DFT results

CoFe (Pm-3m, #221) | DFT-PBEsol | lattice constant a: 2.798 Å | density: 8.705 g/cm³ | mean distance to the nearest neighbour: 2.423 Å | shortest distance between two atoms: 2.423 Å; vs experimental value: a = 2.85 Å (simple cubic), density 8.2 g/cm³ (wairauite)
GaN | DFT-PBEsol | lattice constant a: 3.182 Å | lattice constant c: 5.183 Å; vs experimental value: a = 3.19, c = 5.189 Å (wurtzite, 298 K)
GeSi3O8 (Pmmm, #47) | DFT-PBE | lattice constant a: 2.746 Å | lattice constant b: 6.065 Å | lattice constant c: 6.097 Å
YAlO3 (R-3c) | DFT-PBEsol | lattice constant a: 5.257 Å | lattice constant c: 12.60 Å | density: 5.417 g/cm³ | mean distance to the nearest neighbour: 1.956 Å | mean distance from Al to its 6 nearest neighbours: 1.888 Å; vs experimental value: YAlO3 (GdFeO3 type, Pnma): density 5.36 g/cm³
α-MgH2 (P42/mnm), Ga substituting for Mg, 1 in 16 | DFT-r2SCAN | lattice constant a: 4.472 Å | lattice constant c: 2.996 Å | mean distance from the doped site to its 6 nearest neighbours: 1.875 Å | change in volume per atom: 0.221 %
Na2TaNbO6 (R-3, #148) | DFT-PBEsol | lattice constant a: 5.498 Å | lattice constant c: 13.59 Å | density: 5.822 g/cm³ | mean distance to the nearest neighbour: 2.064 Å | shortest distance between two atoms: 1.979 Å
NbSbI (P-6m2, #187), Te at the I position, doped with 25% tellurium | rev-vdW-DF2 | lattice constant a: 3.475 Å | lattice constant c: 14.66 Å | mean distance from the doped site to its 3 nearest neighbours: 2.762 Å | change in volume per atom: 0.433 %
Al5P2As2Sb (Imm2, #44) | DFT-r2SCAN | lattice constant a: 4.028 Å | lattice constant b: 4.029 Å | lattice constant c: 28.43 Å | density: 3.372 g/cm³ | mean distance to the nearest neighbour: 2.447 Å | shortest distance between two atoms: 2.403 Å
B1 AlN, Se at the N position, on 1 of 16 sublattice sites | DFT-PBEsol | lattice constant a: 4.159 Å | mean distance from the doped site to its 6 nearest neighbours: 2.289 Å | change in volume per atom: 8.384 %
RbYOS (Pmm2, #25), P at the S position, on 1 of 8 sublattice sites | DFT-PBEsol | lattice constant a: 3.697 Å | lattice constant b: 4.376 Å | lattice constant c: 6.869 Å | mean distance from the doped site to its 2 nearest neighbours: 2.697 Å | change in volume per atom: 0.500 %
WMo3S8 (P-6m2, #187), Ga at the W position, on 1 of 4 sublattice sites | PBE+D3(BJ) | lattice constant a: 3.172 Å | lattice constant c: 24.01 Å | mean distance from the doped site to its 6 nearest neighbours: 2.429 Å | change in volume per atom: 0.791 %
TiTaCN (R3m, #160) | DFT-PBEsol | lattice constant a: 3.064 Å | lattice constant c: 15.07 Å | density: 10.36 g/cm³ | mean distance to the nearest neighbour: 2.149 Å | shortest distance between two atoms: 2.119 Å
Mg2Zn3O5 (Cm, #8), Al at the Zn position (site 3 of 3), on 1 of 9 sublattice sites | DFT-PBEsol | lattice constant a: 10.73 Å | lattice constant b: 3.240 Å | lattice constant c: 7.875 Å | mean distance from the doped site to its 4 nearest neighbours: 1.802 Å | change in volume per atom: 0.051 %
Ta7TiC8 (Pmmm, #47), W at the Ta position (site 3 of 4), doped with 7.14% tungsten | DFT-PBE | lattice constant a: 3.152 Å | lattice constant b: 4.456 Å | lattice constant c: 12.60 Å | mean distance from the doped site to its 6 nearest neighbours: 2.225 Å | change in volume per atom: -0.435 %
Sn3GeO8 (Pmmm), P substituting for O (site 4 of 4), 1 in 16 | DFT-PBEsol | lattice constant a: 3.245 Å | lattice constant b: 6.680 Å | lattice constant c: 6.748 Å | mean distance from the doped site to its 3 nearest neighbours: 2.395 Å | change in volume per atom: 5.544 %
HfRu2IrO8 (P2/m, #10) | DFT-PBE | lattice constant a: 4.623 Å | lattice constant b: 3.174 Å | lattice constant c: 9.228 Å | β of the conventional cell: 90.05 °
Zr3Ga2 (P4/mbm, #127), Cd at the Ga position, on 1 of 12 sublattice sites | DFT-PBEsol | lattice constant a: 7.328 Å | lattice constant c: 3.647 Å | mean distance from the doped site to its 9 nearest neighbours: 2.904 Å | change in volume per atom: 1.063 %
InGaBAs3 (P3m1) | DFT-PBEsol | lattice constant a: 3.895 Å | lattice constant c: 9.774 Å | density: 5.432 g/cm³ | mean distance to the nearest neighbour: 2.305 Å | shortest distance between two atoms: 2.061 Å
RuCo2 (C2/m, #12) | DFT-PBEsol | lattice constant a: 9.277 Å | lattice constant b: 2.581 Å | lattice constant c: 5.914 Å | density: 10.61 g/cm³ | mean distance to the nearest neighbour: 2.452 Å | β of the conventional cell: 104.6 °
TaSiC2 (P3m1), V substituting for Ta (site 2 of 2), 12.5% V | DFT-PBEsol | lattice constant a: 3.187 Å | lattice constant c: 10.86 Å | mean distance from the doped site to its 4 nearest neighbours: 1.947 Å | change in volume per atom: -1.511 %
Ag2NiSn (P4/nmm, #129) | DFT-PBEsol | lattice constant a: 4.155 Å | lattice constant c: 7.481 Å
Ba2ZrHfO6 (Fm-3m, #225) | DFT-PBEsol | lattice constant a: 8.328 Å | density: 7.363 g/cm³ | mean distance to the nearest neighbour: 2.248 Å | mean distance from Ba to its 12 nearest neighbours: 2.945 Å
InGaPAs (R3m, #160) | DFT-PBE | lattice constant a: 4.135 Å | lattice constant c: 40.68 Å | density: 4.805 g/cm³ | mean distance to the nearest neighbour: 2.513 Å | shortest distance between two atoms: 2.478 Å
AuNi3Sn4 (P2/m, #10) | DFT-PBEsol | lattice constant a: 5.129 Å | lattice constant b: 4.000 Å | lattice constant c: 7.026 Å | density: 9.770 g/cm³ | mean distance to the nearest neighbour: 2.550 Å | β of the conventional cell: 90.83 °